DFT results

W5Si3 (I4/mcm), (001) top surface, current along [100], single crystal with fully diffuse surfaces by r2SCAN + a Boltzmann size-effect model (remark: not checked against measurements; its bulk resistivity comes from a calculation that missed its lab check) → square-wire resistivity at 295 K and 5 nm linewidth 75.2 micro-ohm cm, square-wire resistivity at 295 K and 10 nm linewidth 59.2 micro-ohm cm, square-wire resistivity at 295 K and 20 nm linewidth 51.6 micro-ohm cm
AlCNb$_2$ MAX phase, single-crystalline, (10$\bar{1}$1) top surface, I ∥ [$\bar{1}$2$\bar{1}$0], specularity parameter p = 0 at all surfaces by r2SCAN + a Boltzmann size-effect model (remark: not checked against measurements; its bulk resistivity comes from a calculation that missed its lab check) → square-wire resistivity at 295 K and 5 nm linewidth 25.7 micro-ohm cm, square-wire resistivity at 295 K and 10 nm linewidth 18.8 micro-ohm cm, square-wire resistivity at 295 K and 20 nm linewidth 15.3 micro-ohm cm
PtPb (P63/mmc), (11-20) top surface, current along [0001], single crystal with fully diffuse surfaces by r2SCAN + a Boltzmann size-effect model (remark: not checked against measurements; its bulk resistivity comes from a calculation that missed its lab check) → square-wire resistivity at 295 K and 5 nm linewidth 76.2 micro-ohm cm, square-wire resistivity at 295 K and 10 nm linewidth 51.1 micro-ohm cm, square-wire resistivity at 295 K and 20 nm linewidth 38.4 micro-ohm cm
GaNi$_2$Sc (Fm$\bar{3}$m), single-crystalline, (001) top surface, I ∥ [110], specularity parameter p = 0 at all surfaces by r2SCAN + a Boltzmann size-effect model (remark: not checked against measurements; its bulk resistivity comes from a calculation that missed its lab check) → square-wire resistivity at 295 K and 5 nm linewidth 41.8 micro-ohm cm, square-wire resistivity at 295 K and 10 nm linewidth 31.2 micro-ohm cm, square-wire resistivity at 295 K and 20 nm linewidth 26.1 micro-ohm cm
AlCTi$_2$ MAX phase, single-crystalline, (11$\bar{2}$0) top surface, I ∥ [1$\bar{1}$00], specularity parameter p = 0 at all surfaces by r2SCAN + a Boltzmann size-effect model (remark: not checked against measurements; its bulk resistivity comes from a calculation that missed its lab check) → square-wire resistivity at 295 K and 5 nm linewidth 20.8 micro-ohm cm, square-wire resistivity at 295 K and 10 nm linewidth 15.1 micro-ohm cm, square-wire resistivity at 295 K and 20 nm linewidth 11.8 micro-ohm cm
Sc3MgRu2 (P4/mmm), (100) top surface, current along [010], single crystal with fully diffuse surfaces by r2SCAN + a Boltzmann size-effect model (remark: not checked against measurements; its bulk resistivity comes from a calculation that missed its lab check) → square-wire resistivity at 295 K and 5 nm linewidth 28.2 micro-ohm cm, square-wire resistivity at 295 K and 10 nm linewidth 20.5 micro-ohm cm, square-wire resistivity at 295 K and 20 nm linewidth 16.5 micro-ohm cm
orthorhombic molybdenum monoboride, single-crystalline, (110) top surface, I ∥ [001], specularity parameter p = 0 at all surfaces by r2SCAN + a Boltzmann size-effect model (remark: not checked against measurements; its bulk resistivity comes from a calculation that missed its lab check) → square-wire resistivity at 295 K and 5 nm linewidth 21.8 micro-ohm cm, square-wire resistivity at 295 K and 10 nm linewidth 15.9 micro-ohm cm, square-wire resistivity at 295 K and 20 nm linewidth 12.9 micro-ohm cm
tetragonal NiZn, monocrystalline with (110) top facet, current flow in the plane of that facet and normal to [001], zero surface specularity by r2SCAN + a Boltzmann size-effect model (remark: not checked against measurements; its bulk resistivity comes from a calculation that missed its lab check) → square-wire resistivity at 295 K and 5 nm linewidth 36.8 micro-ohm cm, square-wire resistivity at 295 K and 10 nm linewidth 20.5 micro-ohm cm, square-wire resistivity at 295 K and 20 nm linewidth 12.4 micro-ohm cm
ε-NiIn (P6/mmm), (11-20) top surface, current in that plane and perpendicular to [0001], single crystal with fully diffuse surfaces by r2SCAN + a Boltzmann size-effect model (remark: not checked against measurements; its bulk resistivity comes from a calculation that missed its lab check) → square-wire resistivity at 295 K and 5 nm linewidth 108 micro-ohm cm, square-wire resistivity at 295 K and 10 nm linewidth 67.0 micro-ohm cm, square-wire resistivity at 295 K and 20 nm linewidth 45.5 micro-ohm cm
RuSb (Pnma), (011) top surface, current along [100], single crystal with fully diffuse surfaces by r2SCAN + a Boltzmann size-effect model (remark: not checked against measurements; its bulk resistivity comes from a calculation that missed its lab check) → square-wire resistivity at 295 K and 5 nm linewidth 138 micro-ohm cm, square-wire resistivity at 295 K and 10 nm linewidth 117 micro-ohm cm, square-wire resistivity at 295 K and 20 nm linewidth 106 micro-ohm cm
LuGe2 (Cmcm), (100) top surface, current in that plane and perpendicular to [001], single crystal with fully diffuse surfaces by r2SCAN + a Boltzmann size-effect model (remark: not checked against measurements; its bulk resistivity comes from a calculation that missed its lab check) → square-wire resistivity at 295 K and 5 nm linewidth 99.1 micro-ohm cm, square-wire resistivity at 295 K and 10 nm linewidth 71.4 micro-ohm cm, square-wire resistivity at 295 K and 20 nm linewidth 58.0 micro-ohm cm
Heusler LuCu2In (Fm-3m), averaged over orientations, single crystal with fully diffuse surfaces by r2SCAN + a Boltzmann size-effect model (remark: not checked against measurements; its bulk resistivity comes from a calculation that missed its lab check) → square-wire resistivity at 295 K and 5 nm linewidth 42.0 micro-ohm cm, square-wire resistivity at 295 K and 10 nm linewidth 27.8 micro-ohm cm, square-wire resistivity at 295 K and 20 nm linewidth 20.6 micro-ohm cm, square-wire resistivity at 295 K and 50 nm linewidth 16.4 micro-ohm cm
hafnium lead carbide MAX phase, monocrystalline with (11$\bar{2}$0) top facet, current flow in the plane of that facet and normal to [1$\bar{1}$00], zero surface specularity by r2SCAN + a Boltzmann size-effect model (remark: not checked against measurements; its bulk resistivity comes from a calculation that missed its lab check) → square-wire resistivity at 295 K and 5 nm linewidth 129 micro-ohm cm, square-wire resistivity at 295 K and 10 nm linewidth 91.0 micro-ohm cm, square-wire resistivity at 295 K and 20 nm linewidth 71.2 micro-ohm cm
GeNi$_2$Sr (P6$_3$/mmc), single-crystalline, (0001) top surface, I ∥ [11$\bar{2}$0], specularity parameter p = 0 at all surfaces by r2SCAN + a Boltzmann size-effect model (remark: not checked against measurements; its bulk resistivity comes from a calculation that missed its lab check) → square-wire resistivity at 295 K and 5 nm linewidth 19.1 micro-ohm cm, square-wire resistivity at 295 K and 10 nm linewidth 13.3 micro-ohm cm, square-wire resistivity at 295 K and 20 nm linewidth 10.4 micro-ohm cm
bcc tantalum, monocrystalline with (001) top facet, current flow in the plane of that facet and normal to [100], zero surface specularity by r2SCAN + a Boltzmann size-effect model (remark: not checked against measurements) → square-wire resistivity at 295 K and 5 nm linewidth 23.1 micro-ohm cm, square-wire resistivity at 295 K and 10 nm linewidth 18.3 micro-ohm cm, square-wire resistivity at 295 K and 20 nm linewidth 16.0 micro-ohm cm
ε-Cu$_3$Sn (Pmmn), (010) top surface, in-plane current perpendicular to [100], single crystal, fully diffuse surfaces, setting with a < b by r2SCAN + a Boltzmann size-effect model (remark: not checked against measurements; its bulk resistivity comes from a calculation that missed its lab check) → square-wire resistivity at 295 K and 5 nm linewidth 26.8 micro-ohm cm, square-wire resistivity at 295 K and 10 nm linewidth 17.0 micro-ohm cm, square-wire resistivity at 295 K and 20 nm linewidth 11.8 micro-ohm cm